First-principles data

Mg4MnN4 (#215); DFT (r2SCAN) (remark: doubtful); magnetic moment 0.3 μB per atom
CdCO3 (#167), lattice fixed to that of ZnCO3; DFT (r2SCAN); calculated Eg^dir 4.984 eV
TaWO5 (Amm2); PET-OMat-S (machine-learned potential); Voigt–Reuss–Hill shear modulus 74.49 GPa; VRH-averaged elastic modulus E 198.7 GPa; Poisson's ratio (Hill) 0.334; vL (polycrystal) 6.345 km s⁻¹; transverse sound velocity vt of the polycrystalline aggregate 3.168 km s⁻¹; Debye temperature from elastic constants 436.8 K
α-HScO2; DFT (PBEsol); harmonic mean of the directional hole effective masses 2.074 mₑ
Pb6S5Se (P-6m2); DFT (PBEsol); electron effective mass m* 0.27 mₑ
wurtzite GaSb (P63mc); PBEsol+D3(BJ); atomic volume 28 Å³ per atom
AlB2As3 (#156); DFT (r2SCAN) (remark: doubtful: it includes the strain energy of another functional's geometry); formation enthalpy 0.2 eV/atom
MgZnO2 (#31), [010] axis strained uniaxially by +3%; mBJ; electron effective mass m* 0.42 mₑ